Simulation summary

1. ScCu3AuSn (space group R3m): DFT (PBEsol) (remark: doubtful: the cell and its end members may not have kept one structure) energy of mixing from ScCu4Sn and ScAu4Sn in the F-43m structure -29.40 meV/atom